Simulation summary

Formula, Symmetry, Case, Method, Remark, Result
YTaN2, R-3m, "La replacing Y (LaY), site fraction 1/7", r2SCAN+rVV10, -, "near-Fermi-level density of states (DOS, window half-width ≈ 0.4 eV) 0.326 states/eV per atom"
RbPdF6, R-3m, -, HSE03, "doubtful: the cells may be in different spin or electronic states, so their differences needn't come from the stated change", "near-Fermi-level density of states (DOS, window half-width ≈ 0.2 eV) 0.839 states/eV per atom"